Calculated properties

Crystal, Space group, Method, Remark, Result
VGaSe₃, Pnma, DFT (r2SCAN), -, largest spin moment within a sphere 1.85 μB; mean spin splitting in the top 1 eV of filled states 0.015 eV; mean spin splitting in the bottom 1 eV of empty states 0.004 eV; best other order less best altermagnet 1.5 meV per magnetic atom
CrCu₂Tl₂Se₄, C2/m, DFT (r2SCAN), -, volume 22.3 Å³ per atom
Ta2WMo2Si3, Ibam, DFT (r2SCAN), -, resistivity times mean free path along worst axis 29.8 ×10⁻¹⁶ Ω m²
AlInPd₄La₂, P-3m1, DFT (r2SCAN), -, shear modulus 31.1 GPa; Young's modulus 83.5 GPa; Poisson ratio 0.34; density 8.16 g/cm³; hydrostatic bulk modulus 85.9 GPa; universal anisotropy index 0.17
BaIr2GaGe, I4mm, DFT (r2SCAN), -, colour CIELAB (L*) 71; colour CIELAB (a*) 3; colour CIELAB (b*) 2; colour CIELAB (C*) 3
Ni₂ScLa, Amm2, DFT (r2SCAN), "metallic, and in good metals electrons carry most of the heat", bulk over shear modulus 2.91; longitudinal sound speed 4.03 km/s; transverse sound speed 1.96 km/s; mean sound speed 2.20 km/s; Debye temperature 244 K; minimum lattice thermal conductivity 0.61 W/(m K)
RbYbF3, Pm-3m, DFT (r2SCAN), -, unscreened plasma energy of free electrons 1.44 eV; lowest plasmon 0.99 eV; width of clear window above plasmon 1.78 eV; sunlight absorbed by an opaque piece 87 %; daylight through a 10 nm film 97 %; mean interband ε2 from 800 to 2500 nm 0.11
Na₃LaMn₃O₁₅As₃, P6₃/m, r2SCAN+U, -, electron mass (in the ab plane) 5.8 m_e; electron mass (along c) 1.9 m_e
Mn2GaN, P63/mmc, DFT (r2SCAN), -, interband ε2 (0.5 eV) 78; interband ε2 (0.75 eV) 45; interband ε2 (1 eV) 33; interband ε2 (1.25 eV) 30; interband ε2 (1.5 eV) 26; interband ε2 (2 eV) 20
Pd₆MgAs₄, P-6m2, DFT (r2SCAN), -, volume 16.5 Å³ per atom
CuBa₂GeSi₂, Fmmm, DFT (r2SCAN), -, shear modulus 42.4 GPa; Young's modulus 102 GPa; Poisson ratio 0.20; density 5.02 g/cm³; hydrostatic bulk modulus 56.0 GPa; universal anisotropy index 0.17
HfZrTiNi2Pd2As4, Pm, DFT (r2SCAN), -, mean Bader charge (Hf) 1.72 e; mean Bader charge (Zr) 1.70 e; mean Bader charge (Ti) 1.44 e; mean Bader charge (Ni) -0.19 e; mean Bader charge (Pd) -0.48 e; mean Bader charge (As) -0.88 e
Sc6HfS8, Fm-3m, DFT (r2SCAN), -, colour CIELAB (L*) 70; colour CIELAB (a*) 13; colour CIELAB (b*) 69; colour CIELAB (C*) 70
ZnAuMg, I4mm, DFT (r2SCAN), -, colour CIELAB (L*) 83; colour CIELAB (a*) 0.00; colour CIELAB (b*) -2; colour CIELAB (C*) 2
Al₉Ga₂Ca₃, Immm, DFT (r2SCAN), -, interband ε2 (3 eV) 18; interband ε2 (5 eV) 3.9
PtCs₂Po₂, Immm, r2SCAN+rVV10, -, hole mass (along b) 0.62 m_e; hole mass (along a) 1.2 m_e; hole mass (along c) 2.2 m_e